At the PBEsol on HSE06 geometries level, V_O-Al_La in A-type La2O3 (charge -1, spin 1/2, on the O site with 4 La at a mean 2.39 Å, about Cs symmetry, nucleus: La with 7 O at 2.33 to 2.73 Å, 3.85 Å from the atom with the most spin, mean of 2 alike) (remark: hardly checked against measurements for such a metal; the orbital term is left out, and may be large; the isotropic part lacks core polarization) shows a ¹³⁹La Fermi contact hyperfine coupling of 16.1 MHz and a ¹³⁹La dipolar hyperfine term A_dip (A∥ = A_iso + 2A_dip) of -0.35 MHz.